Relaxed structures from a DFT study of these cases:
- the reaction Al(NH2)2* + F* + NH3(g) → Al(NH2)3* + HF(g) at the added Al atom (originally bonded to 5 F) on α-AlF3(01-12) with one added AlF3 unit
- the reaction Al(NH2)3* → Al(NH2)3(g) at the added Al atom (originally bonded to 5 F) on α-AlF3(01-12) with one added AlF3 unit
- the reaction Al* + 3 F* → AlF3(g) at the added Al atom (originally bonded to 5 F) on α-AlF3(01-12) with one added AlF3 unit
- the reaction Al* + 3 F* + 3 NH3(g) → Al(NH2)3(g) + 3 HF(g) at the added Al atom (originally bonded to 5 F) on α-AlF3(01-12) with one added AlF3 unit
- the etch reaction AlF3(s) + 3 NH3(g) → Al(NH2)3(g) + 3 HF(g) of bulk AlF3 (R-3c)
- the added Al atom (originally bonded to 5 F) carrying 2 NH2 (the surface has 2 F fewer) on α-AlF3(01-12) with one added AlF3 unit
- the added Al atom (originally bonded to 5 F) carrying 3 NH2 (the surface has 3 F fewer) on α-AlF3(01-12) with one added AlF3 unit

They can include metastable forms and reference structures, such as a clean host or a free molecule. Learned potentials proposed many of the starting structures, and made any amorphous part.

A slab (Al49F144H6N3), relaxed in r2SCAN+rVV10 with the first 56 atoms held:
202
Lattice="13.872 0 0 0.5614 13.8607 0 0 0 32.5" pbc="T T F"
F 6.68 0.451 6
F 13.616 0.451 6.001
F 3.353 3.916 6
F 10.285 3.914 6.001
F 6.958 7.379 6.001
F 13.898 7.383 6
F 3.633 10.847 6
F 10.57 10.849 6.001
F 1.965 0.369 7.363
F 8.901 0.369 7.363
F 3.991 1.794 7.396
F 10.927 1.794 7.397
F 5.574 3.834 7.363
F 12.509 3.834 7.362
F 0.663 5.26 7.395
F 7.6 5.259 7.396
F 2.246 7.3 7.363
F 9.181 7.299 7.362
F 4.272 8.725 7.396
F 11.207 8.725 7.395
F 5.854 10.765 7.363
F 12.791 10.765 7.363
F 0.944 12.19 7.396
F 7.88 12.19 7.396
Al 0.153 0.141 7.579
Al 7.089 0.141 7.579
Al 3.762 3.606 7.579
Al 10.697 3.606 7.58
Al 0.434 7.072 7.579
Al 7.37 7.071 7.579
Al 4.042 10.536 7.579
Al 10.978 10.537 7.579
Al 3.605 0.18 7.966
Al 10.541 0.18 7.967
Al 0.277 3.646 7.966
Al 7.214 3.645 7.967
Al 3.886 7.111 7.966
Al 10.822 7.111 7.965
Al 0.559 10.576 7.966
Al 7.494 10.576 7.966
F 6.93 1.913 8.076
F 13.866 1.913 8.076
F 2.002 3.298 8.083
F 8.938 3.297 8.086
F 3.603 5.378 8.076
F 10.539 5.378 8.075
F 5.611 6.763 8.085
F 12.546 6.763 8.082
F 7.211 8.843 8.075
F 14.147 8.843 8.077
F 2.283 10.227 8.084
F 9.219 10.228 8.083
F 3.883 12.308 8.076
F 10.819 12.308 8.077
F 5.891 13.693 8.084
F 12.827 13.693 8.084
F 11.051 3.35 9.422
F 0.81 6.829 9.409
F 7.745 6.804 9.425
F 4.42 10.248 9.415
F 11.351 10.274 9.427
F 8.045 13.73 9.419
F 4.101 3.351 9.463
F 1.076 13.775 9.467
F 3.295 0.616 9.603
F 10.252 0.607 9.621
F 13.878 4.033 9.616
F 6.937 4.066 9.622
F 3.561 7.525 9.613
F 10.495 7.542 9.61
F 7.18 10.996 9.617
F 14.116 10.971 9.621
F 5.48 0.588 10.843
F 4.57 12.382 10.825
F 7.648 2.011 10.895
F 9.075 4.09 10.938
F 4.267 5.464 10.902
F 11.201 5.496 10.888
F 5.725 7.517 10.865
F 12.655 7.577 10.877
F 0.942 8.938 10.927
F 7.87 8.942 10.894
F 2.405 10.97 10.884
F 9.34 10.999 10.887
F 11.5 12.416 10.886
F 12.409 0.61 10.954
F 0.685 2.022 11.045
F 2.127 4.053 11.044
Al 7.225 0.274 11.134
Al 10.813 3.746 11.146
Al 0.534 7.213 11.127
Al 7.471 7.199 11.141
Al 4.157 10.656 11.126
Al 11.095 10.682 11.143
Al 0.291 0.26 11.236
Al 3.902 3.719 11.227
Al 3.764 0.252 11.304
Al 4.008 7.19 11.342
Al 10.942 7.228 11.341
Al 10.69 0.289 11.361
Al 7.363 3.738 11.372
Al 0.384 3.768 11.36
Al 0.689 10.665 11.368
Al 7.627 10.673 11.352
F 12.509 3.394 11.539
F 13.963 5.539 11.495
F 3.519 1.995 11.639
F 10.405 2.051 11.623
F 5.641 3.364 11.582
F 7.091 5.502 11.626
F 2.249 6.873 11.601
F 9.19 6.893 11.612
F 3.77 8.96 11.607
F 10.682 8.989 11.615
F 5.874 10.346 11.616
F 12.803 10.341 11.625
F 7.383 12.436 11.618
F 14.313 12.403 11.61
F 2.593 13.761 11.588
F 9.495 13.803 11.612
F 6.912 0.739 12.879
F 10.632 4.217 12.92
F 14.087 7.559 12.909
F 7.14 7.654 12.883
F 3.846 11.126 12.867
F 10.792 11.159 12.887
F 0.052 0.563 12.981
F 3.781 4.151 12.956
F 4.806 13.732 12.988
F 11.039 0.007 13.082
F 7.757 3.491 13.106
F 0.467 3.816 13.12
F 4.408 6.948 13.054
F 11.323 6.966 13.061
F 1.06 10.37 13.098
F 8.012 10.389 13.077
F 2.228 0.64 14.248
F 4.375 2.027 14.295
F 2.344 7.551 14.336
F 11.214 2.174 14.38
F 9.28 7.616 14.372
F 4.532 9.048 14.418
F 11.452 9.1 14.4
F 5.994 11.017 14.415
F 8.163 12.528 14.391
Al 7.329 0.403 14.521
F 9.066 0.637 14.474
F 5.762 4.104 14.5
F 7.869 5.619 14.521
Al 7.541 7.35 14.535
Al 4.254 10.781 14.508
Al 11.187 10.839 14.538
F 12.937 11.03 14.496
F 1.295 12.479 14.45
F 2.252 3.399 14.615
Al 10.901 3.895 14.598
Al 0.614 7.353 14.575
Al 3.935 0.342 14.723
Al 4.017 3.769 14.74
Al 0.478 0.374 14.763
F 13.916 2.114 14.804
Al 10.863 0.41 14.907
F 0.884 5.624 14.919
Al 4.103 7.287 14.868
Al 11.026 7.369 14.88
Al 0.845 10.8 14.943
Al 7.762 10.788 14.907
Al 0.55 3.796 14.955
Al 7.478 3.852 14.963
F 12.604 4.158 15.031
F 5.696 0.041 15.114
F 12.604 0.023 15.078
F 9.285 3.538 15.147
F 3.746 5.53 15.051
F 10.677 5.582 15.086
F 5.914 7.014 15.112
F 12.824 7.064 15.096
F 2.651 10.45 15.126
F 9.557 10.49 15.109
F 4.137 12.448 15.115
F 7.173 2.033 15.154
F 0.521 8.987 15.186
F 7.423 8.993 15.155
F 11.044 12.472 15.164
F 3.579 0.796 16.388
F 10.624 0.888 16.492
F 3.754 7.685 16.455
F 10.735 7.769 16.472
F 0.599 11.199 16.546
F 7.463 11.234 16.483
N 1.04 0.616 16.606
N 3.838 3.313 16.617
F 7.228 4.188 16.58
N 0.949 3.514 16.821
H 4.686 2.892 16.992
H 1.999 13.621 16.994
Al 2.337 2.071 17.093
H 0.193 0.738 17.16
H 3.759 4.176 17.154
H 1.29 4.348 17.295
H 13.998 3.252 17.361
F 2.479 1.903 18.74

A slab (Al49F144H6N3), relaxed in r2SCAN+rVV10 with the first 56 atoms held:
202
Lattice="13.872 0 0 0.5614 13.8607 0 0 0 32.5" pbc="T T F"
F 6.68 0.451 6
F 13.616 0.451 6.001
F 3.353 3.916 6
F 10.285 3.914 6.001
F 6.958 7.379 6.001
F 13.898 7.383 6
F 3.633 10.847 6
F 10.57 10.849 6.001
F 1.965 0.369 7.363
F 8.901 0.369 7.363
F 3.991 1.794 7.396
F 10.927 1.794 7.397
F 5.574 3.834 7.363
F 12.509 3.834 7.362
F 0.663 5.26 7.395
F 7.6 5.259 7.396
F 2.246 7.3 7.363
F 9.181 7.299 7.362
F 4.272 8.725 7.396
F 11.207 8.725 7.395
F 5.854 10.765 7.363
F 12.791 10.765 7.363
F 0.944 12.19 7.396
F 7.88 12.19 7.396
Al 0.153 0.141 7.579
Al 7.089 0.141 7.579
Al 3.762 3.606 7.579
Al 10.697 3.606 7.58
Al 0.434 7.072 7.579
Al 7.37 7.071 7.579
Al 4.042 10.536 7.579
Al 10.978 10.537 7.579
Al 3.605 0.18 7.966
Al 10.541 0.18 7.967
Al 0.277 3.646 7.966
Al 7.214 3.645 7.967
Al 3.886 7.111 7.966
Al 10.822 7.111 7.965
Al 0.559 10.576 7.966
Al 7.494 10.576 7.966
F 6.93 1.913 8.076
F 13.866 1.913 8.076
F 2.002 3.298 8.083
F 8.938 3.297 8.086
F 3.603 5.378 8.076
F 10.539 5.378 8.075
F 5.611 6.763 8.085
F 12.546 6.763 8.082
F 7.211 8.843 8.075
F 14.147 8.843 8.077
F 2.283 10.227 8.084
F 9.219 10.228 8.083
F 3.883 12.308 8.076
F 10.819 12.308 8.077
F 5.891 13.693 8.084
F 12.827 13.693 8.084
F 4.149 3.332 9.413
F 0.81 6.815 9.418
F 7.746 6.81 9.424
F 4.422 10.267 9.426
F 11.349 10.267 9.425
F 7.998 13.738 9.417
F 1.068 13.751 9.443
F 11.056 3.369 9.474
F 3.334 0.608 9.617
F 10.261 0.621 9.606
F 13.826 4.046 9.61
F 6.921 4.078 9.617
F 3.565 7.537 9.613
F 10.511 7.516 9.622
F 7.182 11.001 9.617
F 14.121 10.966 9.621
F 2.134 4.066 10.832
F 5.468 0.62 10.939
F 0.687 2.009 10.946
F 7.597 2.022 10.887
F 4.274 5.479 10.874
F 5.728 7.532 10.869
F 12.666 7.549 10.894
F 0.95 8.926 10.92
F 7.88 8.952 10.884
F 2.414 10.971 10.888
F 9.343 11.002 10.897
F 4.598 12.4 10.89
F 11.501 12.402 10.871
F 12.395 0.579 11.002
F 9.073 4.077 10.965
F 11.21 5.48 10.96
Al 7.207 0.279 11.141
Al 3.875 3.734 11.121
Al 0.543 7.197 11.138
Al 7.48 7.213 11.14
Al 4.165 10.668 11.144
Al 11.099 10.67 11.145
Al 0.298 0.248 11.191
Al 10.827 3.736 11.245
Al 10.658 0.272 11.33
Al 0.422 3.749 11.334
Al 4.017 7.205 11.342
Al 3.754 0.27 11.361
Al 7.348 3.755 11.353
Al 10.95 7.213 11.364
Al 0.697 10.654 11.365
Al 7.627 10.681 11.352
F 9.465 13.778 11.507
F 3.483 2.039 11.617
F 10.411 2.022 11.622
F 5.588 3.422 11.595
F 12.564 3.397 11.639
F 7.082 5.521 11.614
F 14.008 5.515 11.551
F 2.265 6.869 11.607
F 9.19 6.9 11.623
F 3.774 8.966 11.623
F 10.691 8.98 11.612
F 5.878 10.337 11.621
F 12.81 10.331 11.621
F 7.36 12.441 11.623
F 14.319 12.393 11.602
F 2.597 13.746 11.552
F 0.163 0.584 12.908
F 7.039 0.734 12.92
F 3.566 4.2 12.861
F 14.111 7.574 12.915
F 7.148 7.69 12.878
F 3.848 11.134 12.886
F 10.805 11.138 12.897
F 0.9 3.719 13.048
F 10.602 4.128 13.003
F 4.14 0.013 13.091
F 7.681 3.486 13.07
F 4.413 6.926 13.065
F 11.333 6.986 13.084
F 1.079 10.356 13.091
F 8.012 10.402 13.076
F 11.313 13.791 13.066
F 11.148 2.045 14.31
F 5.705 4.144 14.415
F 12.712 4.266 14.439
F 7.844 5.64 14.428
F 2.378 7.55 14.352
F 9.292 7.624 14.421
F 4.545 9.069 14.415
F 11.467 9.079 14.448
F 5.998 11.041 14.43
F 1.341 12.467 14.431
F 8.175 12.547 14.381
F 2.15 0.694 14.467
F 4.299 2.148 14.451
Al 3.978 3.876 14.501
Al 7.557 7.371 14.526
Al 4.256 10.811 14.532
Al 11.201 10.81 14.546
F 12.948 11.006 14.456
Al 7.316 0.413 14.597
F 13.905 2.131 14.636
Al 0.638 7.357 14.577
F 13.115 13.71 14.634
Al 0.398 0.351 14.701
Al 10.879 0.341 14.848
Al 10.967 3.819 14.776
Al 3.871 0.399 14.932
F 9.062 0.602 14.945
Al 0.529 3.822 14.868
Al 7.467 3.883 14.893
F 0.943 5.627 14.863
Al 4.134 7.324 14.886
Al 11.048 7.331 14.909
Al 0.858 10.8 14.928
Al 7.767 10.806 14.903
F 9.209 3.52 15.034
F 5.681 0.068 15.129
F 7.113 2.076 15.116
F 2.348 3.514 15.088
F 3.812 5.516 15.119
F 10.703 5.581 15.094
F 5.93 7.036 15.114
F 12.866 7.054 15.125
F 2.654 10.444 15.147
F 9.56 10.49 15.097
F 0.548 8.991 15.191
F 7.423 9.015 15.151
F 11.07 12.434 15.241
F 4.127 12.455 15.155
F 3.597 0.819 16.533
F 11.314 0.806 16.497
F 7.181 4.27 16.493
F 3.784 7.714 16.469
F 10.783 7.736 16.509
F 0.541 11.233 16.516
F 7.498 11.269 16.481
N 0.18 0.582 16.609
N 11.402 3.356 16.604
N 0.26 3.512 16.758
H 10.55 3.004 17.038
H 14.294 13.568 17.03
H 1.074 0.759 17.069
Al 12.79 2.043 17.098
H 11.583 4.214 17.121
H 1.153 3.261 17.178
H 13.839 4.324 17.296
F 12.635 1.918 18.747

A slab (Al49F144H6N3), relaxed in r2SCAN+rVV10 with the first 56 atoms held:
202
Lattice="13.872 0 0 0.5614 13.8607 0 0 0 32.5" pbc="T T F"
F 6.68 0.451 6
F 13.616 0.451 6.001
F 3.353 3.916 6
F 10.285 3.914 6.001
F 6.958 7.379 6.001
F 13.898 7.383 6
F 3.633 10.847 6
F 10.57 10.849 6.001
F 1.965 0.369 7.363
F 8.901 0.369 7.363
F 3.991 1.794 7.396
F 10.927 1.794 7.397
F 5.574 3.834 7.363
F 12.509 3.834 7.362
F 0.663 5.26 7.395
F 7.6 5.259 7.396
F 2.246 7.3 7.363
F 9.181 7.299 7.362
F 4.272 8.725 7.396
F 11.207 8.725 7.395
F 5.854 10.765 7.363
F 12.791 10.765 7.363
F 0.944 12.19 7.396
F 7.88 12.19 7.396
Al 0.153 0.141 7.579
Al 7.089 0.141 7.579
Al 3.762 3.606 7.579
Al 10.697 3.606 7.58
Al 0.434 7.072 7.579
Al 7.37 7.071 7.579
Al 4.042 10.536 7.579
Al 10.978 10.537 7.579
Al 3.605 0.18 7.966
Al 10.541 0.18 7.967
Al 0.277 3.646 7.966
Al 7.214 3.645 7.967
Al 3.886 7.111 7.966
Al 10.822 7.111 7.965
Al 0.559 10.576 7.966
Al 7.494 10.576 7.966
F 6.93 1.913 8.076
F 13.866 1.913 8.076
F 2.002 3.298 8.083
F 8.938 3.297 8.086
F 3.603 5.378 8.076
F 10.539 5.378 8.075
F 5.611 6.763 8.085
F 12.546 6.763 8.082
F 7.211 8.843 8.075
F 14.147 8.843 8.077
F 2.283 10.227 8.084
F 9.219 10.228 8.083
F 3.883 12.308 8.076
F 10.819 12.308 8.077
F 5.891 13.693 8.084
F 12.827 13.693 8.084
F 4.118 3.349 9.449
F 11.066 3.35 9.426
F 0.808 6.814 9.412
F 7.751 6.804 9.422
F 4.419 10.262 9.417
F 11.346 10.271 9.424
F 8.035 13.732 9.417
F 1.071 13.77 9.469
F 3.295 0.607 9.611
F 10.242 0.611 9.617
F 13.874 4.028 9.622
F 6.936 4.075 9.618
F 3.558 7.536 9.607
F 10.502 7.536 9.612
F 7.174 10.997 9.615
F 14.113 10.969 9.62
F 5.734 7.528 10.848
F 5.467 0.595 10.85
F 12.397 0.603 10.946
F 7.64 2.015 10.887
F 9.088 4.094 10.921
F 4.279 5.477 10.886
F 11.213 5.492 10.896
F 12.662 7.558 10.885
F 0.937 8.925 10.914
F 7.874 8.947 10.892
F 2.399 10.973 10.882
F 9.332 10.999 10.883
F 4.569 12.396 10.856
F 11.485 12.414 10.881
F 0.685 2.013 11.032
F 2.136 4.054 11.003
Al 7.209 0.279 11.131
Al 0.542 7.199 11.131
Al 7.478 7.205 11.134
Al 4.151 10.669 11.129
Al 11.087 10.68 11.14
Al 0.279 0.255 11.24
Al 3.91 3.728 11.197
Al 10.827 3.745 11.151
Al 3.753 0.264 11.334
Al 4.016 7.207 11.325
Al 10.948 7.224 11.344
Al 10.676 0.287 11.353
Al 7.377 3.744 11.358
Al 0.404 3.752 11.37
Al 0.683 10.655 11.365
Al 7.619 10.679 11.351
F 13.987 5.518 11.528
F 3.517 2.015 11.631
F 10.408 2.054 11.619
F 5.648 3.38 11.585
F 12.526 3.398 11.574
F 7.099 5.507 11.624
F 2.262 6.871 11.599
F 9.194 6.891 11.611
F 3.764 8.973 11.596
F 10.683 8.983 11.611
F 5.867 10.349 11.617
F 12.795 10.338 11.616
F 7.374 12.442 11.616
F 14.308 12.395 11.614
F 2.581 13.769 11.603
F 9.476 13.812 11.603
F 6.876 0.747 12.874
F 3.752 4.167 12.919
F 10.642 4.215 12.927
F 14.097 7.53 12.912
F 7.153 7.663 12.876
F 3.834 11.142 12.871
F 10.772 11.143 12.882
F 13.888 0.586 12.978
F 4.437 7.005 13.03
F 4.768 13.806 13.041
F 10.997 0 13.069
F 7.822 3.491 13.079
F 0.567 3.746 13.143
F 11.324 6.97 13.067
F 1.051 10.313 13.079
F 7.995 10.406 13.079
F 2.17 0.65 14.28
F 5.829 4.181 14.342
F 2.349 7.57 14.33
F 1.238 12.426 14.345
F 9.023 0.646 14.437
F 4.394 2.094 14.356
F 11.217 2.165 14.368
F 9.295 7.631 14.387
F 4.532 9.088 14.433
F 11.443 9.095 14.435
F 5.976 11.047 14.422
F 8.112 12.549 14.409
Al 7.285 0.424 14.517
F 7.912 5.64 14.513
Al 7.558 7.368 14.526
Al 4.232 10.829 14.517
Al 11.169 10.837 14.535
F 12.911 11.023 14.45
Al 10.938 3.881 14.601
Al 0.626 7.327 14.578
F 2.356 3.427 14.728
Al 4.107 3.864 14.668
Al 0.412 0.292 14.757
Al 3.858 0.426 14.814
Al 4.119 7.344 14.84
Al 10.814 0.405 14.894
F 0.125 2.065 14.903
Al 7.516 3.875 14.906
F 3.755 5.598 14.939
Al 11.041 7.36 14.891
Al 0.818 10.776 14.919
Al 7.741 10.804 14.911
F 12.534 0.008 15.029
Al 0.618 3.747 14.99
F 12.658 4.113 15.036
F 0.91 5.595 14.958
F 7.159 2.072 15.122
F 10.72 5.565 15.087
F 5.929 7.026 15.095
F 12.836 7.034 15.094
F 7.416 9.007 15.148
F 2.635 10.463 15.121
F 9.533 10.495 15.104
F 4.123 12.481 15.144
F 5.662 0.103 15.174
F 9.305 3.552 15.157
F 0.508 8.96 15.169
F 11.002 12.467 15.155
F 0.825 0.193 16.407
F 3.781 7.659 16.45
F 10.523 0.905 16.463
F 7.165 4.193 16.518
F 10.746 7.726 16.491
F 0.536 11.125 16.518
F 7.441 11.235 16.494
N 3.374 0.906 16.634
N 4.205 3.685 16.609
H 2.586 0.281 16.847
H 5.115 3.324 16.901
N 1.06 3.45 16.883
H 4.211 4.628 16.994
H 4.112 0.636 17.286
Al 2.794 2.616 17.282
H 0.361 2.825 17.29
H 1.025 4.272 17.486
F 2.799 2.536 18.936
